[DFT-HSE06] Ga₃Al₃P₄As₂ (space group Cm), Ga_As⁰ center (site 2 of 2), supercell size: 36 atoms (remark: doubtful: the moment doesn't fit the electron count, so bands are partly filled on this k-mesh): computed width of the largest electronic gap close to E_F = 0.808 eV, computed ε(lowest unoccupied) − ε(highest occupied) = 0.000 eV, net spin magnetisation per cell = 1 Bohr magnetons, largest atomic spin magnetic moment = 0.195 Bohr magnetons
[DFT-HSE06] Mg₂CuAs₂O₈ (001) (space group P-1), t_film = 6.2 Å: E_vac − E_VBM = 8.99 eV
[DFT-HSE06] CuInCl₄ (space group I-4), Al_In center, 20% Al substitution (remark: doubtful): computed width of the largest electronic gap close to E_F = 3.068 eV
[DFT-r2SCAN] chalcopyrite silver aluminium telluride, Ge_Te center, substituted fraction x = 1/16: lattice parameter c = 12.02 Å, mean distance between the dopant and its 4 nearest neighbours = 2.506 Å, change in average atomic volume = -1.860 %